| Compound | System | Method | Remark | In-plane 2D polarization [pC/m] | Effective charge of a metal atom over its polar displacement [e] |
|---|---|---|---|---|---|
| single SnSe sheet adopting the SnS crystal structure | zigzag-direction strain of -2%, laterally clamped, geometry optimization from a polar state | HSE06 on r²SCAN+rVV10 geometries | not checked against measurements | 310 | 5.1 |
| an NbOI2-type monolayer of NbOCl2 | at +4% strain along the metal-oxygen chain axis with the other axis held, relaxed from a polar start | HSE06 on r²SCAN+rVV10 geometries | not checked against measurements | 234 | 8.3 |
| single GeSe sheet adopting the SnS crystal structure | -2% armchair strain, transverse lattice parameter fixed, optimized from a polar starting geometry | HSE06 on r²SCAN+rVV10 geometries | not checked against measurements | 478 | 4.8 |
| single SnTe sheet adopting the SnS crystal structure | +2% armchair strain, transverse lattice parameter fixed, optimized from a polar starting geometry | HSE06 on r²SCAN+rVV10 geometries | not checked against measurements | 263 | 6.0 |
| an SnS-type monolayer of SnS | at +4% biaxial strain, relaxed from a polar start | HSE06 on r²SCAN+rVV10 geometries | not checked against measurements | 362 | 3.8 |
| single NbOBr₂ sheet adopting the NbOI₂ crystal structure | biaxial strain of +2%, optimized from a polar starting geometry | HSE06 on r²SCAN+rVV10 geometries | not checked against measurements | 179 | 8.8 |
| single GeS sheet adopting the SnS crystal structure | biaxial strain of -2%, optimized from a polar starting geometry | HSE06 on r²SCAN+rVV10 geometries | not checked against measurements | 557 | 4.3 |